DFT results

Formula & Symmetry & Case & Functional & Remark & Result \\
\hline
adatom of Au on the S face of free-standing Janus 2H-MoSSe monolayer & - & - & r2SCAN+rVV10 & such values missed their lab check & (+1/0) thermodynamic transition level above the valence band edge 0.55 eV; (+1/0) thermodynamic transition level below the conduction band edge 1.11 eV; charge-state transition energy E(+1/0) on the absolute vacuum scale -5.33 eV; (0/-1) thermodynamic transition level above the valence band edge 1.83 eV; (0/-1) thermodynamic transition level below the conduction band edge -0.16 eV; charge-state transition energy E(0/-1) on the absolute vacuum scale -4.05 eV \\
amorphous In-Ga-Zn oxide (In:Ga:Zn = 1:3:2) & - & hydroxyl's O at interstitial H (charge +1) & r2SCAN with a full core hole & such values missed their lab check; a learned potential made the glass & change in centroid energy of an atom's O K-edge absorption on introducing the defect, average of 16 sites 0.87 eV; shift in the centre of gravity of the O K-edge absorption with respect to the same atom in the absence of the defect, minimum across 16 sites 0.59 eV; shift in the centre of gravity of the O K-edge absorption with respect to the same atom in the absence of the defect, maximum across 16 sites 1.24 eV; variability (1 SD) of the shift in the intensity-weighted mean energy of the O K-edge absorption across 16 sites 0.19 eV \\
P42/nmc HfO₂ containing 3.12 cation% Si and non-compensating O vacancies on 3.12% of the O sublattice & - & fully relaxed Hf₃₁SiO₆₂ supercell, one special quasi-random structure & r2SCAN+rVV10 & - & average volume per cation 32.65 Å^3 \\
β-Si₃N₄(0001) surface terminated with 6.0 NH₂ and 6.0 NH per nm² & - & band of the bend of CH bonded to two C and Hf (mixed with the C-C stretch of CH bonded to two C and Hf; the 3rd highest in wavenumber of 5 such; 6 modes per cell) at the reacting site after the step N-H* + Hf(MeCp)2Me(OMe) → N-Hf(MeCp)2(OMe)* + CH4, in-plane cell area of 1.5 nm² & PBEsol & not checked against measurements; the product may have lower forms; rough, from few k-points & in-plane IR intensity per cell (x + y) 150 km/mol \\
single-layer ZrSe₂ stacked on polar single-layer In₂S₃ with the α-In₂Se₃ structure & - & 1×1/1×1 stack, matching strain applied to the polar layer, its polarization P switched away → toward ZrSe₂ & rev-vdW-DF2 & not checked against measurements; rough, as the gap is nearly or fully closed & change in areal energy density 0.90 meV/Å²; shift in VB offset, ZrSe₂ VB top minus polar-layer VB top -1.403 eV; change in the average electrostatic potential at the ZrSe₂ atoms relative to that at the polar-layer atoms 1.359 V \\
TiSi2 & Fddd & dissolved Ni, rich limits set by the pure elements or spontaneous vacancies, ignoring other compounds & optB86b-vdW on r2SCAN geometries & the same calculation in r2SCAN missed its lab check & equilibrium activation energy Q for diffusion via Si vacancies in the Ti-rich limit, measured from its lowest-energy site 2.08 eV; equilibrium activation energy Q for diffusion via Si vacancies in the Si-rich limit, measured from its lowest-energy site 3.57 eV \\
gaseous Ni(NMe2)2 & - & name: bis(dimethylamido)nickel & ωB97M-V//ωB97X-D3(BJ) & - & Ni 3d weight in the excess-electron MO of the relaxed anion 74 %; Ni 4s weight in the excess-electron MO of the relaxed anion 22 %; √⟨r²⟩ of the excess-electron orbital at the anion's equilibrium structure 1.2 Å \\
GaN (gallium mononitride) & - & magnesium substituting for gallium (Mg_Ga), -1 charge state, excluding phonon scattering by free carriers, isotropic average & r2SCAN + T-matrix and Boltzmann transport & this method missed its lab check on dopants that give free carriers; the defect's scattering is probably a little low & number density of defects degrading the 300 K lattice thermal conductivity by 10% 1.7e+19 cm⁻³; number density of defects degrading the 300 K lattice thermal conductivity by 50% 3.1e+20 cm⁻³ \\
TaSi2 & P6222 & Ta vacancy & PBEsol + defect scattering theory & not checked against measurements & direction-averaged residual resistivity per atomic percent in the dilute limit 68.2 μΩ cm per at.% \\
InAs (indium monoarsenide) & - & fluorine substituting for arsenic (F_As), RTA at 300 K, 1×10²⁰ cm⁻³ defects in the +2 charge state, F displaced from the lattice site on relaxation, without phonon–carrier scattering & r2SCAN + T-matrix and Boltzmann transport & this method missed its lab check on dopants that give free carriers; the defect's scattering is probably a little low; the host's gap nearly or wholly closes in this functional; rough, as a distortion around the defect is nearly unstable & vibrational frequency below which modes carry 50% of the phonon heat flux 0.72 THz; mean free path below which phonons carry 50% of the heat 220 nm \\
gaseous AsHPh & - & name: hydrido(phenyl)arsenic & ωB97X-D3(BJ) & - & vibrational zero-point energy 2.689 eV \\
bare Ru(0001) surface & - & reaction [C4H11O3P]* + Ru(PhEt)(Et-chd) → [C4H11O3P]Ru(PhEt)* + Et-chd (Ru(PhEt)(Et-chd) = (1-ethyl-1,4-cyclohexadiene)(ethylbenzene)ruthenium) at a full inhibitor layer of butylphosphonic acid (bound by BuPO3H2 → PC4H10O3* + ½ H2; 5.7 per nm²), A = 1.57 nm², P = 10 Pa & transition-state theory on optB88-vdW//r2SCAN+rVV10 & not checked against measurements; from a constrained structure, not a true saddle; its electronic state is in doubt; the reference layer relaxed to a lower form; with estimated vibrations & log10 of the reactive sticking probability at 250 °C -61.6 \\
H–Si(111) (one H on each surface Si) & - & ordered monolayer of the alkene C20H40 (Si-H* + R-CH=CH2 → Si-CH2CH2R*, R = octadecyl), 3.13 molecules/nm², 2 per cell & optB88-vdW on rev-vdW-DF2 geometries & this kind of calculation missed its lab check; such changes were mostly too negative & ΔΦ (vacuum level shift, no band bending) -0.68 eV \\
the gas-phase ion-pair formation e⁻ + AlF2I → AlF2⁺ + I⁻ + e⁻ & - & - & r2SCAN-D4//ωB97X-D3(BJ) & not checked against measurements & reaction threshold energy from thermochemistry at 0 K 9.20 eV \\
gas-phase dissociative electron attachment e⁻ + Nb(NtBu)Cl2 → NbCl2 + NtBu⁻ & - & - & r2SCAN-D4//ωB97X-D3(BJ) & not checked against measurements & reaction threshold energy from thermochemistry at 0 K 5.00 eV \\
Ag_3 on unpassivated Ge(100) p(2×2) (buckled-dimer reconstruction) & - & energetically preferred 3D or upright adsorption geometry & r2SCAN+rVV10 & may include a change of the surface itself; an atom lies within the surface & shortest Ag-Ag internuclear distance in the cluster 2.69 Å; minimum distance to surface Ge atoms 2.50 Å; total Bader charge of the cluster 0.16 e; net Hirshfeld spin moment of the cluster 0.0 μB; metal–support adhesion energy of the whole cluster, with the free cluster held in its adsorbed shape (positive if bound) 4.22 eV \\